Simulation summary

Ir(CH<sub>2</sub>CHCH<sub>2</sub>)* ⟶ Ir(CH<sub>2</sub>CHCH)* + H* at the Si-terminated (011) facet of IrSi (lattice constants b < a < c) by optB88-vdW//rev-vdW-DF2 (remark: the same calculation in rev-vdW-DF2 missed its lab check; the barrier may be too low, as DFT didn't follow the whole path) => activation barrier from the adsorbed reactant 1.56 eV